With HSE06, we obtain for SiHF in Pnma a calculated least direct gap of 2.99 eV.

With PBEsol, we obtain for PdOsP2Se2 in P21 a density of 8.58 g/cm³.